DFT results

1. orthorhombic B2P2O7F2 (P21212, No. 18): HSE06 hybrid DFT calculated E_gap 7.99 eV
2. hexagonal rubidium gold carbide (RbAuC4) (P6/mmm, No. 191): r²SCAN+rVV10 calculated E_gap 0.00 eV
3. post-titanite CaGe2O5: HSE06 hybrid DFT calculated E_gap 4.88 eV
4. Cs2BrClF2 (R-3m): HSE06 hybrid DFT calculated E_gap 4.72 eV